First-principles data

Compound; Symmetry; Case; Theory; Result; measured
zinc-blende GaP; -; -; DFT-r2SCAN; "density 4.12 g/cm^3; energy above the convex hull of competing phases -455 meV atom⁻¹; E_coh 3.64 eV/atom"; density = 4.129 g/cm³ (zinc-blende, X-ray density from lattice constant), cohesive energy = 3.56 eV per atom
monoclinic Rb2Ta3Br9; No. 12; -; DFT-r2SCAN; "density 5.31 g/cm^3; energy above the convex hull of competing phases -20 meV atom⁻¹; E_coh 4.00 eV/atom"; -
half-Heusler VCoGe; -; -; DFT-r2SCAN; "density 7.41 g/cm^3; energy above the convex hull of competing phases -95 meV atom⁻¹; E_coh 4.80 eV/atom"; -
SrPd2Al5; Immm; -; DFT-r2SCAN; "density 4.78 g/cm^3; energy above the convex hull of competing phases -14 meV atom⁻¹; E_coh 4.15 eV/atom; Fermi-level density of states 0.29 per eV per atom"; -
β-KrF2; -; -; r2SCAN+D4; "density 3.40 g/cm^3; energy above the convex hull of competing phases 13 meV atom⁻¹"; KrF2 (solid): density = 3.24 g/cm³ (tetragonal, calculated from lattice constants, X-ray)
tetragonal Pr5Si4; No. 92; spin-paired calculation; DFT-r2SCAN; "density 5.58 g/cm^3; Fermi-level density of states 0.887 per eV per atom"; Pr5Si4 (P41212): density = 5.829 g/cm³ (X-ray)
full-Heusler Co2MnSn; -; -; DFT-r2SCAN; "density 9.18 g/cm^3; energy above the convex hull of competing phases -14 meV atom⁻¹; E_coh 4.09 eV/atom; Fermi-level density of states 0.39 per eV per atom"; -
Tm2CdIn5; Pbam; -; DFT-r2SCAN; "density 9.06 g/cm^3; energy above the convex hull of competing phases -6 meV atom⁻¹; Fermi-level density of states 0.36 per eV per atom"; -
CaCu2Si2; I4/mmm; -; DFT-r2SCAN; "density 4.64 g/cm^3; energy above the convex hull of competing phases -34 meV atom⁻¹; E_coh 4.28 eV/atom; Fermi-level density of states 0.29 per eV per atom"; -
monoclinic SrLaIr; No. 11; -; DFT-r2SCAN; "density 7.21 g/cm^3; energy above the convex hull of competing phases 23 meV atom⁻¹; E_coh 4.79 eV/atom; Fermi-level density of states 0.43 per eV per atom"; -
HfH2S; R3m; -; r2SCAN+rVV10; "density 8.13 g/cm^3; energy above the convex hull of competing phases -118 meV atom⁻¹; E_coh 4.64 eV/atom"; -
vaterite-type GdBO3; No. 15; -; DFT-r2SCAN; "density 6.34 g/cm^3; energy above the convex hull of competing phases -76 meV atom⁻¹; E_coh 7.06 eV/atom"; -
ε-FeSi-type NiSi; -; -; DFT-r2SCAN; "density 6.48 g/cm^3; energy above the convex hull of competing phases 108 meV atom⁻¹; E_coh 5.03 eV/atom; Fermi-level density of states 0.30 per eV per atom"; NiSi (orthorhombic, Pnma): density = 5.92 g/cm³ (theoretical density)
rhombohedral CsLaTe2; No. 166; -; r2SCAN+rVV10; "density 5.10 g/cm^3; energy above the convex hull of competing phases -110 meV atom⁻¹; E_coh 4.26 eV/atom"; -
Ba3SrMg2Si4O14; Cm; -; DFT-r2SCAN; "density 4.12 g/cm^3; energy above the convex hull of competing phases 1 meV atom⁻¹; E_coh 6.13 eV/atom"; -
shandite-type Ni3In2S2; -; -; r2SCAN+rVV10; "density 7.04 g/cm^3; energy above the convex hull of competing phases -73 meV atom⁻¹; E_coh 4.22 eV/atom; Fermi-level density of states 0.42 per eV per atom"; -
rhombohedral MgZr2; No. 166; -; optB86b-vdW; "density 4.98 g/cm^3; energy above the convex hull of competing phases 58 meV atom⁻¹; Fermi-level density of states 0.62 per eV per atom"; -
Tb3MoB7; Cmcm; -; DFT-r2SCAN; "density 8.10 g/cm^3; energy above the convex hull of competing phases 2 meV atom⁻¹; Fermi-level density of states 0.18 per eV per atom"; -
chalcopyrite CuInTe2; -; -; r2SCAN+rVV10; "density 6.04 g/cm^3; E_coh 3.28 eV/atom"; density = 6.1 g/cm³ (chalcopyrite), cohesive energy = 2.78 eV per atom (heat of atomization)
orthorhombic ordered In0.75Al0.25N; No. 31; -; DFT-r2SCAN; "density 6.30 g/cm^3; energy above the convex hull of competing phases 16 meV atom⁻¹; E_coh 4.21 eV/atom"; -
antiperovskite Mn3InN; -; -; DFT-r2SCAN; "density 7.09 g/cm^3; energy above the convex hull of competing phases -21 meV atom⁻¹; E_coh 3.71 eV/atom; Fermi-level density of states 0.52 per eV per atom"; -
tetragonal Ba6Ga2O8(O2); No. 87; -; DFT-r2SCAN; "density 5.79 g/cm^3; energy above the convex hull of competing phases 28 meV atom⁻¹; E_coh 5.10 eV/atom"; -
monoclinic In3Se2S2; No. 12; -; DFT-PBEsol; "density 5.76 g/cm^3; energy above the convex hull of competing phases 13 meV atom⁻¹; Fermi-level density of states 0.18 per eV per atom"; -
Li6MgPd12; R-3; -; r2SCAN+rVV10; "density 8.30 g/cm^3; energy above the convex hull of competing phases 57 meV atom⁻¹; E_coh 3.73 eV/atom; Fermi-level density of states 0.60 per eV per atom"; -